DFT results

A surface Hf atom (bonded to 6 O, and to O of the adsorbate; 1.1 Å below the adsorbate-free surface's top heavy atom) beside intact adsorbed MoO2Cl2 on hydroxylated monoclinic HfO2(001), with 7.6 bridging OH per nm² (coverage 0.95 per nm²) was studied in r2SCAN on r2SCAN+rVV10 geometries, where its Q_Bader of Hf (ground state) equals 2.65 e and its Q_Bader of Hf (final state, incl. core-hole charge) equals 2.80 e.